Calculated properties

crystal & symmetry & system & method & remark & result \\
\hline
decomposition of adsorbed C2H5 to adsorbed CH3 and adsorbed CH2 on the Ru(0001) surface & - & - & harmonic transition-state theory on RPBE//rev-vdW-DF2 & - & log10 k_fwd (s⁻¹) at 200 °C 2.7; log10 k_fwd (s⁻¹) at 300 °C 4.6; log10 k_fwd (s⁻¹) at 400 °C 6.0; log₁₀(k_−1/s⁻¹), reverse step, per site with θ = 1 for each reacting adsorbate, T = 300 °C 2.5 \\
P21/c monoclinic phase of Hf0.5Zr0.5O2 with Ge dopants occupying 6.25% of cation sites & - & in-plane lattice fixed to the polar phase's (001) plane at -3% biaxial strain, most stable orientation of this phase, one Hf15Zr15Ge2O64 special quasirandom structure & r²SCAN & not checked against measurements & ΔE relative to the polar Pca2_1 film -55.5 meV per formula unit \\
pristine am-InGaZnO4 surface & - & O atom (bonded to H and O, and to Zn of the surface; donating an H bond to O) of intact adsorbed H2O2, surface coverage 0.86 nm⁻² & r²SCAN on r²SCAN+rVV10 geometries & one small patch, and a learned potential made the glass; at best metastable, as a reacted form is lower & ground-state partial charge on O from Bader analysis -0.74 e \\
Y-substituted polar orthorhombic HfO2 with Y on 6.25% of cation sites, having compensating vacancies on 1.56% and uncompensated vacancies on 3.12% of its O sites & - & zero external stress, single Hf30Y2O61 SQS cell, lowest-lying free (unconstrained) switching path found, 32-f.u. cell & PBEsol & not checked against measurements; an electronic state is unsure; the saddle is unconfirmed; a path that begins at a vacancy wasn't tried & switching barrier Eb 50.2 meV per formula unit \\
gas-phase dissociation Ru(chd)(CO)3 → Ru(chd)(CO)2 + CO & - & chd: 1,3-cyclohexadiene & PBE0-D3(BJ)//ωB97X-D3(BJ) & not checked against measurements & energy required to break the bond at T = 0 K 1.82 eV \\
InAs (space group F-43m) doped with 2.8×10²⁰ cm⁻³ Ge occupying 1.56% of the As sublattice & - & regular array of uncharged dopant atoms, r2SCAN+rVV10-optimized cell of the undoped host, spin-orbit effects omitted & TASK on r²SCAN geometries & the same calculation in HSE06 missed its lab check & computed doping-induced band gap change between the host-like band edges -0.042 eV \\
gas-phase dissociative electron attachment e⁻ + BH2(NEt2) → BH2⁻ + NEt2 & - & - & r²SCAN-D4//ωB97X-D3(BJ) & not checked against measurements; a ground state's spin is unsure & thermochemical threshold Eth(0 K) 4.76 eV \\
polar orthorhombic (Pca21) HfO2 with Ca on 3.12% of the cation sites and compensating vacancies on 1.56% of the O sites & - & clamped to the polar phase's (111) plane at -3% biaxial strain, in its own lowest orientation, one quasi-random Hf31CaO63 cell & LDA & not checked against measurements & ΔE relative to the polar Pca2_1 film -0.5 meV per formula unit \\
N(CH3)2 adsorbed on the Al-terminated (001) face of θ-CuAl2 after oxygen preadsorption to 13.7 atoms per nm² & - & supercell area of 1.46 nm² & rev-vdW-DF2 & the surface itself rearranges; the layer rearranges into a lower form than its reference; the layer has a lower arrangement that the search missed; may include a further rebuilding of the surface & nearest-neighbour N_ads–Al_surf distance 1.98 Å; d(C–H) in the adsorbate 1.10 Å; d(C–N) in the adsorbate 1.49 Å \\
the gas-phase dissociative ionization e⁻ + Mg(OH)(OiPr) → Mg(OiPr)⁺ (rearranged) + OH + 2 e⁻ & - & - & ωB97M-V//ωB97X-D3(BJ) & not checked against measurements & thermochemical threshold Eth(0 K) 11.69 eV \\
P on S's site in free-standing monolayer 1T-ZrS2 & - & - & HSE06 & such values missed their lab check & ε(2+/+) − Ev 0.41 eV; Ec − ε(2+/+) 1.64 eV; ε(+2/+1) vs. vacuum -6.70 eV; ε(+/-) − Ev 0.92 eV; Ec − ε(+/-) 1.14 eV; ε(+1/-1) vs. vacuum -6.19 eV \\
a-Ga-Zn-O (cation ratio Ga:Zn = 2:1) & - & interstitial H (charge 0; as H on metal; nearest metals Zn at 1.7 Å, Zn at 2.8 Å, Ga at 3.2 Å, Ga at 3.3 Å and Ga at 3.4 Å) & LAK on r²SCAN geometries & not checked against measurements; a learned potential made the glass; this form is never the stable one in HSE06 & root-mean-square width of the entire electron spin resonance spectrum arising from indium, gallium and hydrogen hyperfine interactions 17.0 mT; standard deviation of the complete electron paramagnetic resonance line shape from hyperfine coupling to all indium, gallium and hydrogen nuclei but the single largest contributor 0.7 mT; spin PR (fraction of the ~170-atom supercell) 0.026 \\
RhAl & Pm-3m & free-standing 1.12 nm thick (111) film, 13 atomic layers, both faces Al-terminated, 300 K, current along [10-1], by projection on atomic spheres & r²SCAN & - & G_layer/G_total (ballistic, layer 1 from the top, Al) 4.7 %; G_layer/G_total (ballistic, layer 2 from the top, Rh) 18.5 %; G_layer/G_total (ballistic, layer 3 from the top, Al) 2.0 %; G_layer/G_total (ballistic, layer 4 from the top, Rh) 11.7 %; G_layer/G_total (ballistic, layer 5 from the top, Al) 1.1 %; G_layer/G_total (ballistic, layer 6 from the top, Rh) 11.2 % \\
a-In-Ga-O (cation ratio In:Ga = 2:1) & - & H atom (of a hydroxyl; nearest O at 1.012 and 1.59 Å; its O has In at 2.20 Å (which has 5 O), In at 2.23 Å (6 O), In at 2.25 Å (6 O)) at an O vacancy holding two H (charge +2; as one H on metal and a hydroxyl; the missing O was bonded to 4 In; nearest metals In at 2.1 Å, In at 2.2 Å, In at 2.3 Å, In at 2.6 Å and In at 3.6 Å) & r²SCAN & such values missed their lab check, which had only other elements; a learned potential made the glass & nuclear quadrupole coupling constant C_Q of ²H 0.168 MHz; quadrupole asymmetry parameter η 0.09 \\
the reaction Co(Cp)* → Co(cyclo[CCHCHCHCH])* + H* on Al/Co-terminated CoAl(110) & - & - & harmonic transition-state theory on r²SCAN+rVV10//rev-vdW-DF2 & the same calculation in rev-vdW-DF2 missed its lab check on barriers; the energy of spin polarization is rev-vdW-DF2's; the slab's lower magnetic state isn't used & log10 k_fwd (s⁻¹) at 200 °C 3.0; log10 k_fwd (s⁻¹) at 300 °C 4.6; log10 k_fwd (s⁻¹) at 400 °C 5.7; log₁₀(k_−1/s⁻¹), reverse step, per site with θ = 1 for each reacting adsorbate, T = 300 °C 5.8 \\
bare Si(100), with buckled dimers (p(2×2)) versus amorphous Si2N2O with 1.7 NH2, 3.4 OH and 3.4 NH per nm² & - & initial uptake of Ge2H6 with no inhibitor, precursor supplied at 10 Pa & transition-state theory on r²SCAN+rVV10 (no better than guessing on published processes) & this method missed its lab check on sticking probabilities; first steps on ideal surfaces, not a film's selectivity; one patch of a glass that a learned potential made; the slab has a lower form; this approach missed its lab check on selectivity; uptake on Si2N2O is rough & log10 of the ratio of the uptake rate on bare Si to that on Si2N2O at 400 °C 14.2; log10 of the ratio of the uptake rate on bare Si to that on Si2N2O at 500 °C 12.7 \\
HfN & Fm-3m & F trapped at a vacancy of Hf, F next to 3 Hf and 4 N, including the vacancy's formation, F taken from HF with release of H2, removed Hf referred to the pure element & PBEsol on rescaled r²SCAN geometries & not checked against measurements & dissolution energy neglecting zero-point vibrations 3.90 eV; solution energy with zero-point vibrational energy (ZPVE) evaluated at the r2SCAN level 3.87 eV \\
zinc-blende Ge0.5Si0.5 & #216 & substitutional phosphorus on the germanium site & HSE06 + a hydrogenic model with r²SCAN's band mass & not converged with the cell's size; this method missed its lab check & ε(+/0) − Ev 1.07 eV; Ec − ε(+/0) 0.02 eV \\
amorphous multicomponent oxide with In, Ga and Zn cations in a mole ratio of 1:3:2 & - & O atom (bonded to 1 In, 1 Ga and 1 Zn at 1.80 to 2.11 Å), defect-free, melt-quenched sample 3 & LAK on r²SCAN geometries & such values missed their lab check; a learned potential made the glass & ¹⁷O QCC (C_Q) 4.78 MHz \\
decomposition of adsorbed SiH3SiH2 to adsorbed SiH3 and adsorbed SiH2 on the Mo(111) surface & - & - & RPBE//rev-vdW-DF2 & not checked against measurements & ΔrE for separately adsorbed species -1.79 eV \\
a-CaMgSi2O6 & - & reaction Mg-O + H2O → Mg-OH + H-O of one molecule with one Mg-O bond, at one 1.91 Å bond picked as typical, with the attacked Mg bonded to 4 O, and the leaving O to 1 Si, 1 Mg and 1 Ca at angles of 98° and 142° to the bond, with the molecule beside it, before it reacts & r²SCAN+rVV10 & a learned potential made the glass; other bonds change too & Mg–O distance (attacked atom to leaving atom) 1.90 Å; distance between the attacked Mg and the O of the molecule 2.65 Å; internuclear distance r from the transferred H to the O of the attacking molecule 1.05 Å; d(O_leaving–H_transferred) 2.50 Å \\
alpha-quartz SiO2 & P3221 & Ga on Si's site next to N on O's site, charge +1, spin 1/2, about C1 symmetry, nucleus: O with 1 N at 1.33 Å and 1 Si at 1.73 Å, 1.33 Å from the atom with the most spin & r²SCAN on HSE06 geometries & - & e²qQ/h for ¹⁷O -13.2 MHz; site spin magnetisation (Voronoi-cell integration) 0.267 electrons \\
gas-phase dissociative electron attachment e⁻ + Zn(NEtMe) → Zn + NEtMe⁻ & - & - & r²SCAN-D4//ωB97X-D3(BJ) & not checked against measurements & thermochemical threshold Eth(0 K) -0.04 eV \\
2H-MoSe2 (space group P63/mmc) with Ta replacing 4.17% of the Mo atoms (6.7×10²⁰ cm⁻³) & - & layered bulk, neutral dopants in a periodic supercell, undoped r2SCAN+rVV10 lattice parameters, without SOC & LAK on r²SCAN+rVV10 geometries & not checked against measurements & doping-induced valence band edge shift (aligned at the host cores) 0.069 eV; Bloch character retained by the valence band edge 96 %; Ta character of the VBM 2.6 %; doping-induced conduction band edge shift (aligned at the host cores) 0.036 eV; spectral weight retained by the conduction band edge 97 %; proportion of the CBM wavefunction residing on Ta 0.3 % \\
dissociation of adsorbed AlH(acac) into adsorbed AlH and adsorbed acetylacetonate on the (0001) surface of Co & - & acac: acetylacetonate & r²SCAN+rVV10//rev-vdW-DF2 & this method puts whole depositions too far uphill & ΔrE for separately adsorbed species 1.21 eV \\
o-Hf0.5Zr0.5O2(100) on a-SiO2 & - & O atom (bonded to 1 H at 0.97 Å, 1 Zr at 2.13 Å and 1 Hf at 2.18 Å; bonded to the added H; 1.1 Å into the orthorhombic Hf0.5Zr0.5O2 from the interface) at interstitial H (charge +1; 0.4 Å into the orthorhombic Hf0.5Zr0.5O2 from the interface) in a stack & r²SCAN ΔSCF on HSE06 geometries & atoms' shifts narrowly missed their lab check; one small model of the interface; the alloy is an ordered stand-in & core-level O 1s binding-energy shift (relative to the mean line inside the orthorhombic Hf0.5Zr0.5O2 without the defect) 2.29 eV \\
BN & #216 & substitutional iron on the boron site, most stable geometry for each charge state & DD-r²SCAN & not checked against measurements & ΔV_rel (q = -1, EF = EV) 10.9 Å³; ΔV_rel (q = -1, EF = EC) 10.2 Å³; formation energy shift per percent of tensile biaxial (001) strain, q = -1, at EF = EV -436 meV/%; linear coefficient of E_f(ε) for uniaxial stress in the [110] direction, ε > 0 in tension, charge state -1, εF at the VBM -220 meV/% \\
NH2 adsorption on fluorinated monoclinic HfO2(001), bridging F coverage 7.6 nm⁻² & - & molecular adsorption, coverage 0.95 nm⁻² & r²SCAN+rVV10 & not checked against measurements; one of several forms of this termination; the surface is metastable, as it has a lower form & electronic adsorption energy ΔE_ads, exothermic negative -1.37 eV \\
amorphous multicomponent oxide with In, Ga and Zn cations in a mole ratio of 3:1:1 & - & Ga atom (bonded to 5 O; 3.62 Å from the defect) at an O vacancy (charge +2; the missing O was bonded to 3 In; nearest metals In at 2.6 Å, In at 2.6 Å, In at 2.7 Å, In at 3.1 Å and In at 3.5 Å) & LAK on r²SCAN geometries & such values missed their lab check; a learned potential made the glass & ⁷¹Ga NMR quadrupolar coupling parameter C_Q -6.1 MHz \\
amorphous Si3N4 surface with 4.3 NH2 nm⁻² and 4.3 NH nm⁻² & - & WF6 adsorbed, surface cell area 1.16 nm² & transition-state theory on rev-vdW-DF2//r²SCAN+rVV10 & not checked against measurements; one patch of a glass that a learned potential made; the adsorbed molecule has a nearly broken bond; the slab has a lower form & Arrhenius E_des for intact molecular desorption at 250 °C 0.91 eV; log10 of the first-order rate constant for molecular desorption in s⁻¹ at 150 °C 8.1; log10 of the first-order rate constant for molecular desorption in s⁻¹ at 250 °C 10.2; log10 of the first-order rate constant for molecular desorption in s⁻¹ at 350 °C 11.6; log10 of the first-order rate constant for molecular desorption in s⁻¹ at 450 °C 12.6 \\
interstitial carbon at the asymmetric 35.4° Σ27 grain boundary (1 -4 1)/(-11 -4 5) in face-centred cubic rhodium & - & site 67 of 129, sorted from most to least stable with an ML potential, 1.09 solute atoms nm⁻² & LAK + Landauer transport & the same calculation in r2SCAN missed its lab check on pure metals' clean boundaries & increase in resistance-area product over the clean boundary 0.013 fΩ m²; specific resistance 0.446 fΩ m²; R̄ (incident from (1 -4 1) grain) 51.7 %; R̄ (incident from (-11 -4 5) grain) 51.2 %; Landauer–Büttiker conductance per unit area 1.155 ×10¹⁵ S/m² \\
isolated system of one neutral lithium atom and one neutral tungsten atom & - & lowest-energy state found, zero impact parameter, as a function of c.m. collision energy & scalar-relativistic CCSD(T) & not checked against measurements & minimum internuclear distance at a collision energy of 300 eV 0.532 Å; minimum internuclear distance at a collision energy of 1000 eV 0.3483 Å; minimum internuclear distance at a collision energy of 3000 eV 0.2189 Å \\